{"formula": "Ca₂NiP₂Pt", "sg": "Pmc2₁, orthorhombic", "xc": "r2SCAN", "E_f [eV atom⁻¹]": -1.15}
{"formula": "AuPdSn₂", "sg": "P-3m1, trigonal", "case": "pair: Au Pd", "xc": "PET-MAD scaled to r²SCAN, in a cluster expansion on structures that the potential relaxed and DFT didn't", "critical temperature for disordering from a machine-learned interatomic potential's cluster expansion, scaled to density functional theory [K]": 490, "temperature at which the structure becomes fully disordered in a machine-learning potential's cluster expansion, rescaled to DFT [K]": 510, "antisite concentration at 1000 K from a DFT-scaled cluster expansion of a machine-learned potential [%]": 50, "ordering energy from an MLIP-based cluster expansion, scaled to DFT [meV atom⁻¹]": 15}
{"formula": "NiO₄₈Ru₁₁", "sg": "P1, triclinic", "xc": "r²SCAN+rVV10", "elastic shear modulus [GPa]": 11, "modulus of elasticity [GPa]": 27}
{"formula": "Mg4Ag5In", "sg": "R-3m", "case": "(11-20) surface", "xc": "r2SCAN", "specific surface energy [J/m²]": 0.88}